DFT results

- iron vanadate (#109), transition: Néel: r²SCAN fit to orders θCW (fit to energies of magnetic configurations) -654 K, spin-wave bandwidth from exchange constants fitted to magnetic orderings 46 meV, magnon velocity from energy mapping 12.3 km/s
- NaMnP (#129), transition: Néel: r²SCAN+rVV10 fit to orders θCW (fit to energies of magnetic configurations) -2471 K, spin-wave bandwidth from exchange constants fitted to magnetic orderings 245 meV, magnon velocity from energy mapping 32.3 km/s
- Mn₂Sb₆Se₁₁ (#164), transition: Néel: r²SCAN+rVV10 fit to orders θCW (fit to energies of magnetic configurations) -2344 K
- Cr₂CCl₂ (#164), transition: Néel: r²SCAN+rVV10 fit to orders θCW (fit to energies of magnetic configurations) -616 K, spin-wave bandwidth from exchange constants fitted to magnetic orderings 606 meV, magnon velocity from energy mapping 115.2 km/s
- Mn₅O₈ (#12), transition: Néel: r²SCAN+U fit to orders θCW (fit to energies of magnetic configurations) 89 K
- RbCr₃O₈ (#147): r²SCAN+U fit to orders θCW (fit to energies of magnetic configurations) 28 K
- Tl₂CrBr₄ (#64), transition: Curie: r²SCAN+U fit to orders θCW (fit to energies of magnetic configurations) 438 K, spin-wave bandwidth from exchange constants fitted to magnetic orderings 113 meV
- FeSbOF₆ (#9), transition: Néel: r²SCAN+U fit to orders θCW (fit to energies of magnetic configurations) -31 K, spin-wave bandwidth from exchange constants fitted to magnetic orderings 2 meV, magnon velocity from energy mapping 0.9 km/s
- Be₂CoO₃ (#36), transition: Néel: r²SCAN+U fit to orders θCW (fit to energies of magnetic configurations) -61 K
- chromium(II) fluoride (#2), transition: Néel: r²SCAN+U fit to orders θCW (fit to energies of magnetic configurations) -1000 K
- NaCuFe₂Se₃S (#8), transition: Néel: r²SCAN fit to orders θCW (fit to energies of magnetic configurations) -1749 K
- CuFeBr₄ (#112), transition: Néel: r²SCAN+rVV10 fit to orders θCW (fit to energies of magnetic configurations) -71 K
- K2MnP2O7 (P1), transition: Néel: r²SCAN+U fit to orders θCW (fit to energies of magnetic configurations) -12 K
- cubic perovskite rubidium manganese fluoride, transition: Néel: r²SCAN+U fit to orders θCW (fit to energies of magnetic configurations) -116 K, spin-wave bandwidth from exchange constants fitted to magnetic orderings 11 meV, magnon velocity from energy mapping 4.1 km/s; vs experiment: Curie-Weiss temperature -119 K (cubic perovskite)
- Cs₂NaFe₃O₆ (#5), transition: Néel: r²SCAN fit to orders θCW (fit to energies of magnetic configurations) -1994 K
- BaCoO₂ (#152), transition: Néel: r²SCAN+U fit to orders θCW (fit to energies of magnetic configurations) -302 K, spin-wave bandwidth from exchange constants fitted to magnetic orderings 48 meV, magnon velocity from energy mapping 16.3 km/s
- Mn₃Fe₂O₂F₈ (#4), transition: Curie: r²SCAN+U fit to orders θCW (fit to energies of magnetic configurations) -557 K
- perovskite potassium vanadium trifluoride, transition: Néel: r²SCAN+U fit to orders θCW (fit to energies of magnetic configurations) -142 K, spin-wave bandwidth from exchange constants fitted to magnetic orderings 24 meV, magnon velocity from energy mapping 8.7 km/s; vs experiment: Curie-Weiss temperature -220 K (cubic perovskite, magnetic susceptibility)
- Ni₂MnO₄ (#65), transition: Curie: r²SCAN+U fit to orders θCW (fit to energies of magnetic configurations) -212 K
- Li₃Fe₄MoO₈ (#12), transition: Curie: r²SCAN+U fit to orders θCW (fit to energies of magnetic configurations) 52 K
- Fe3VO6 (Pna21), transition: Curie: r²SCAN+U fit to orders θCW (fit to energies of magnetic configurations) -1099 K
- CsCoO₂ (#19), transition: Néel: r²SCAN+rVV10 fit to orders θCW (fit to energies of magnetic configurations) -1230 K, spin-wave bandwidth from exchange constants fitted to magnetic orderings 140 meV, magnon velocity from energy mapping 46.0 km/s
- W₃Mo₂Se₆Cl₆ (#157), transition: Néel: r²SCAN+rVV10 fit to orders θCW (fit to energies of magnetic configurations) -1424 K, spin-wave bandwidth from exchange constants fitted to magnetic orderings 232 meV, magnon velocity from energy mapping 84.6 km/s
- MnPdF₅ (#15): r²SCAN+U fit to orders θCW (fit to energies of magnetic configurations) -58 K, mean-field T_N from exchange constants fitted to magnetic orderings 240 K